Calculations on the gas-phase reaction Zr(OtBu)4 + H2S → Zr(OtBu)3(SH) + tBuOH with transition-state theory on ωB97M-V//PBE0-D3(BJ) (remark: not checked against measurements; the saddle lies below the separated products; the barrier from the reactants' complex may be much higher) yield a log10 of the rate per molecule in s⁻¹ under 100 Pa of the co-reactant (200 °C) of -1.1, a log10 of the rate per molecule in s⁻¹ under 100 Pa of the co-reactant (300 °C) of -0.9 and a log10 of the rate per molecule in s⁻¹ under 100 Pa of the co-reactant (400 °C) of -0.7.

Calculations on the gas-phase reaction Rh(Me-amd)(cod) + NH3 → Rh(NH2)(cod) + HMe-amd (Me-amd: N,N'-dimethylacetamidinato, cod: 1,5-cyclooctadiene) with transition-state theory on ωB97M-V//PBE0-D3(BJ) (remark: not checked against measurements; the saddle lies below the separated products; the reactants first form a complex; the barrier from the reactants' complex may be much higher) yield a log10 of the rate per molecule in s⁻¹ under 100 Pa of the co-reactant (200 °C) of -6.1, a log10 of the rate per molecule in s⁻¹ under 100 Pa of the co-reactant (300 °C) of -3.3 and a log10 of the rate per molecule in s⁻¹ under 100 Pa of the co-reactant (400 °C) of -1.4.

With HSE06 + transition-state theory with r2SCAN prefactors, we obtain for V_O in a-In-Zn-O (In:Zn = 5:1) (174-atom sample no. 7) (remark: a learned potential made the glass; not checked against measurements; the highest saddle's energy is only estimated; corrected for the glass's own relaxation) an activation energy of the defect's diffusivity (charge +2, 100 to 400 °C) of 0.93 eV and a log10 of the diffusivity's Arrhenius prefactor in cm²/s (charge +2, 100 to 400 °C) of -1.2.

With transition-state theory on HSE06-D3(BJ)//r2SCAN+rVV10, we obtain for the reaction C-H* + RuO4 → C-(RuO4·H)* at a full inhibitor layer of butyl(dimethylamino)dimethylsilane (bound by SiMe2(nBu)(NMe2) + H* → SiC6H15* + C2H7N; 0.7 per nm²) on methylated amorphous SiO2 with 2.8 Si-CH3/nm² and 1.4 OH/nm² (model of SiOCH) (1.45 nm² cell, gas at 10 Pa) (remark: not checked against measurements; one patch of a glass that a learned potential made; the product can fall back, so it assumes a further step that takes 1 s; the slab may have a lower form; with estimated vibrations) a log10 of the net rate per site in s⁻¹, ignoring competing reactions (150 °C) of -8.6, a log10 of the net rate per site in s⁻¹, ignoring competing reactions (250 °C) of -6.9 and a log10 of the net rate per site in s⁻¹, ignoring competing reactions (350 °C) of -5.7.

Calculations on a free-standing 0.4 nm thick (010) film of orthorhombic Ru2Si (Pnma, #62) (2 atomic layers, 300 K, current along [001]) with PBEsol + non-self-consistent spin-orbit coupling on rescaled r2SCAN geometries (remark: not checked against measurements; very sensitive to the Fermi level) yield a ballistic conductance per width of 1.64 G₀/nm, a ballistic conductance per cross-sectional area of 0.318 ×10¹⁵ S/m², a ratio to the bulk's ballistic conductance per area of 0.623 and a ratio to the bulk's conductivity (at the same constant relaxation time) of 0.404.

Calculations on a Ga atom (bonded to 4 O at 1.80 to 1.85 Å) in Ga2O3 in the amorphous phase (defect-free, quenched sample 2) with r2SCAN with semicore states (remark: such values missed their lab check; a learned potential made the glass) yield a quadrupole coupling C_Q of ⁷¹Ga of 21.2 MHz.

Calculations on zinc blende ZnO doped with 58.3% Mg on the cation sites (stress-free, one quasi-random Mg28Zn20O48 cell) with HSE06 on r2SCAN+rVV10 geometries (remark: not checked against measurements) yield a highest filled level relative to the wurtzite phase's (aligned at the anions) of -0.02 eV and a lowest empty level relative to the wurtzite phase's (aligned at the anions) of -0.13 eV.

With harmonic transition-state theory on RPBE//rev-vdW-DF2, we obtain for the reaction Mo((CH3)3CN)2(N(CH3)2)2* → Mo((CH3)3CN)2(CH3NCH2)(N(CH3)2)* + H* on Mo(110) precovered with 4.6 NH per nm² (1.75 nm² cell) (remark: may be too fast, as any rise to the separated fragments isn't counted) a log10 of the reaction probability per collision from the gas (300 °C, if the layer doesn't block it) of -23.3.